DFT results

With DFT-r2SCAN, we obtain for Ti$_{2}$Nb$_{4}$NiRu$_{5}$ (space group I4/mmm, tetragonal) (remark: doubtful: the cell and its end members may not have kept one structure) a mixing enthalpy with respect to P4/mmm TiNb$_{2}$Ru$_{3}$ and P4/mmm TiNb$_{2}$Ni$_{3}$ of -9.546 meV/atom.

Calculations on TiNb2Ni2Ru (space group I4/mmm) with DFT-PBEsol (remark: doubtful: the cell and its end members may not have kept one structure) yield a mixing enthalpy with respect to P4/mmm TiNb$_{2}$Ru$_{3}$ and P4/mmm TiNb$_{2}$Ni$_{3}$ of -9.157 meV/atom.